Calculated properties

Q: What does the study of a defect (r2SCAN, against HSE06's band edges) give for a substitutional As impurity at the Si site in silica (SiO2) (Cm)?
A: The formation energy of the defect with the Fermi level at mid-gap, under growth conditions that favour it is 1.81 eV.

Task: estimate the the study of a defect (r2SCAN, against HSE06's band edges) result for a substitutional Mn impurity at the Mg site in columbite-type magnesium niobate.
Answer: formation energy of the defect with the Fermi level at mid-gap, under growth conditions that favour it -0.32 eV

Task: estimate the the study of a defect (r2SCAN, against HSE06's band edges) result for a substitutional P impurity at the Cr site in KLaCr2O8 (P21/c).
Answer: formation energy of the defect with the Fermi level at mid-gap, under growth conditions that favour it 1.89 eV

Q: What does the study of a defect (r2SCAN+rVV10, against HSE06's band edges) give for a substitutional Si impurity at the Se site in Ag2In2Se3S (C2)?
A: The formation energy of the defect with the Fermi level at mid-gap, under growth conditions that favour it is 4.15 eV.

Task: estimate the the study of a defect (r2SCAN, against HSE06's band edges) result for Na in an interstitial position in disilicon dinitride oxide (Si2ON2) (Cmc21).
Answer: formation energy of the defect with the Fermi level at mid-gap, under growth conditions that favour it 0.13 eV and interstitial E_f at EF = Eg/2 (elemental chemical potential) -0.64 eV

Q: What does the study of a defect (r2SCAN, against HSE06's band edges) give for C in an interstitial position in Ag2CuAsO4 (P1)?
A: The formation energy of the defect with the Fermi level at mid-gap, under growth conditions that favour it is 4.02 eV and the interstitial E_f at EF = Eg/2 (elemental chemical potential) is 2.17 eV.

Q: What does the study of a defect (r2SCAN, against HSE06's band edges) give for a substitutional Pt impurity at the Ga site in lanthanum gallium garnet (La3Ga5O12) (Ia-3d)?
A: The formation energy of the defect with the Fermi level at mid-gap, under growth conditions that favour it is 0.50 eV and the formation energy of the defect on its preferred site (Fermi level at midgap, most favourable chemical potentials) is 0.50 eV.

Task: estimate the the study of a defect (r2SCAN+rVV10, against HSE06's band edges) result for a substitutional As impurity at the Te site in In2TeSe4 (I4/m).
Answer: formation energy of the defect with the Fermi level at mid-gap, under growth conditions that favour it 1.09 eV